cubic inverse perovskite Sr$_3$SiO
functional: DFT (PBEsol)
longitudinal speed of sound in a polycrystal: 5.113 km/s
transverse speed of sound in a polycrystal: 3.164 km/s
elastic Debye temperature: 356.4 K

Cu3 O4 Sr1 (#223)
functional: SevenNet-l3i5 (machine-learned potential)
longitudinal speed of sound in a polycrystal: 5.994 km/s
transverse speed of sound in a polycrystal: 2.985 km/s
elastic Debye temperature: 440.3 K

SrSnS3 (Pm-3m), at 12 GPa
functional: SevenNet-0 (machine-learned potential)
longitudinal speed of sound in a polycrystal: 6.108 km/s
transverse speed of sound in a polycrystal: 2.956 km/s
elastic Debye temperature: 352.8 K

Cl3 Cs1 Ga1 (#221)
functional: MACE-MPA-0 (machine-learned potential)
longitudinal speed of sound in a polycrystal: 3.687 km/s
transverse speed of sound in a polycrystal: 1.880 km/s
elastic Debye temperature: 205.0 K

Ni1 Pt2 Ta1 (#119)
functional: r2SCAN meta-GGA
longitudinal speed of sound in a polycrystal: 4.770 km/s
transverse speed of sound in a polycrystal: 2.407 km/s
elastic Debye temperature: 329.4 K

RbHgBr3 (Pm-3m)
functional: PET-OMAD-S (machine-learned potential)
longitudinal speed of sound in a polycrystal: 2.748 km/s
transverse speed of sound in a polycrystal: 1.317 km/s
elastic Debye temperature: 136.8 K

Cr1 F2 O1 (#123)
functional: DFT-LDA
remark: not the ground state
longitudinal speed of sound in a polycrystal: 8.659 km/s
transverse speed of sound in a polycrystal: 4.826 km/s
elastic Debye temperature: 692.7 K

Pb7SnS8 (Fm-3m)
functional: MACE-MPA-0 (machine-learned potential)
longitudinal speed of sound in a polycrystal: 3.448 km/s
transverse speed of sound in a polycrystal: 1.877 km/s
elastic Debye temperature: 207.8 K

PtTi7 (Fm-3m)
functional: GFN1-xTB (tight binding)
longitudinal speed of sound in a polycrystal: 6.102 km/s
transverse speed of sound in a polycrystal: 3.081 km/s
elastic Debye temperature: 394.9 K

Ir7 Pb1 (#225)
functional: r2SCAN meta-GGA
longitudinal speed of sound in a polycrystal: 5.040 km/s
transverse speed of sound in a polycrystal: 2.822 km/s
elastic Debye temperature: 377.6 K

SnS2 (Fd-3m)
functional: SevenNet-l3i5 (machine-learned potential)
longitudinal speed of sound in a polycrystal: 3.897 km/s
transverse speed of sound in a polycrystal: 2.206 km/s
elastic Debye temperature: 251.8 K

F6 Pd1 Ta1 (#225)
functional: SOGGA
longitudinal speed of sound in a polycrystal: 3.066 km/s
transverse speed of sound in a polycrystal: 0.545 km/s
elastic Debye temperature: 69.24 K

Co1 Cu2 Ni4 (#12)
functional: DFT (PBEsol)
longitudinal speed of sound in a polycrystal: 5.986 km/s
transverse speed of sound in a polycrystal: 3.150 km/s
elastic Debye temperature: 477.0 K

Al2 O1 Ti6 (#225)
functional: DFT (PBEsol)
longitudinal speed of sound in a polycrystal: 7.135 km/s
transverse speed of sound in a polycrystal: 3.777 km/s
elastic Debye temperature: 513.3 K

Co2 W1 (#227)
functional: EAM (force field)
longitudinal speed of sound in a polycrystal: 5.094 km/s
transverse speed of sound in a polycrystal: 2.541 km/s
elastic Debye temperature: 362.5 K

VRu3 (Pm-3m)
functional: MACE-MPA-0 (machine-learned potential)
longitudinal speed of sound in a polycrystal: 6.221 km/s
transverse speed of sound in a polycrystal: 3.250 km/s
elastic Debye temperature: 451.3 K

CrNi2In (Pm-3m)
functional: MACE-MPA-0 (machine-learned potential)
longitudinal speed of sound in a polycrystal: 4.783 km/s
transverse speed of sound in a polycrystal: 2.320 km/s
elastic Debye temperature: 321.1 K

B4 Co1 Ni7 (#35)
functional: DFT (PBEsol)
longitudinal speed of sound in a polycrystal: 7.201 km/s
transverse speed of sound in a polycrystal: 3.709 km/s
elastic Debye temperature: 606.6 K

GeP2 (Pa-3)
functional: SevenNet-0 (machine-learned potential)
longitudinal speed of sound in a polycrystal: 5.237 km/s
transverse speed of sound in a polycrystal: 2.630 km/s
elastic Debye temperature: 334.5 K

S2 Sn1 Sr1 (#166)
functional: DFT (PBEsol)
longitudinal speed of sound in a polycrystal: 4.729 km/s
transverse speed of sound in a polycrystal: 2.652 km/s
elastic Debye temperature: 298.3 K

CoInSn (F-43m)
functional: PET-OMat-S (machine-learned potential)
longitudinal speed of sound in a polycrystal: 4.073 km/s
transverse speed of sound in a polycrystal: 2.069 km/s
elastic Debye temperature: 254.7 K

double perovskite Ba2MnWO6
functional: PET-OMat-S (machine-learned potential)
remark: not the ground state
longitudinal speed of sound in a polycrystal: 5.371 km/s
transverse speed of sound in a polycrystal: 2.965 km/s
elastic Debye temperature: 403.5 K

Co2FeSi (Fm-3m)
functional: PET-OMat-S (machine-learned potential)
longitudinal speed of sound in a polycrystal: 6.016 km/s
transverse speed of sound in a polycrystal: 2.956 km/s
elastic Debye temperature: 443.2 K